Within LDA, BiGe2ScSe5 (P3m1) is found to have a formation energy of -0.67 eV/atom. CsRbNa2Ti2O6 (Amm2) was studied in PBE0-1/3+SOC, where its V/N equals 15.3 Å³/atom. ordered Ge0.5Si0.5C (R3m) (+3.6% shear, axes [1-100] and [0001]) was studied in GFN1-xTB (tight binding), where its strain energy per atom equals 4.226 meV/atom and its shear stress component equals 3.049 GPa. Within AM05, AlAu2Zn (P4/mmm) is found to have a V/N of 15.6 Å³/atom. Cd2MgO6W (R3) was studied in LDA, where its calculated minimum vertical band gap equals 2.413 eV. Hf3S2Se2Te2 (P3m1) (-2.25% isotropic strain within the (0001) plane) was studied in LDA, where its density of electronic states g(E) within roughly 0.2 eV on either side of the Fermi level equals 0.248 states/eV per atom. Within PBEsol, Al3As5B2 (Imm2) is found to have a lowest Γ-point phonon frequency excluding acoustic modes (imaginary reported as negative) of 71.72 cm-1. Within HSE06, AlO4W (C2/m) (-2% isotropic strain within the (001) plane) is found to have a calculated minimum vertical band gap of 2.349 eV, a strain energy per atom of 11.26 meV/atom and an avg. in-plane stress (+ = tension) of -9.226 GPa. Within PBEsol+SOC, MgMo2O4 (Fd-3m) is found to have a density of electronic states g(E) within roughly 0.4 eV on either side of the Fermi level of 0.481 states/eV per atom. Na2InAlSe2S2 (C2) was studied in HSE06, where its calculated energy band gap equals 3.33 eV. Within SOGGA, AlHg3Zn2 (Cmmm) (remark: doubtful: it relaxed to a cell whose proportions differ from the given one's by over 8%) is found to have a density of electronic states g(E) within roughly 0.2 eV on either side of the Fermi level of 0.304 states/eV per atom. Within rigid-ion Morse (force field), Mg2NiO3 (P-3m1) is found to have a V/N of 9.4 Å³/atom. AlBGaP3 (Imm2) was studied in PBEsol, where its lowest Γ-point phonon frequency excluding acoustic modes (imaginary reported as negative) equals 105.5 cm-1. Within vdW-DF-C09, InPt2Sc3 (P4/mmm) is found to have a density of electronic states g(E) within roughly 0.2 eV on either side of the Fermi level of 0.692 states/eV per atom. Within PET-OMat-S (machine-learned potential), B2Co2Hf (I4/mmm) is found to have a formation energy of -0.68 eV/atom. BaCdRu2 (R-3m) was studied in r2SCAN, where its calculated energy band gap equals 0.00 eV.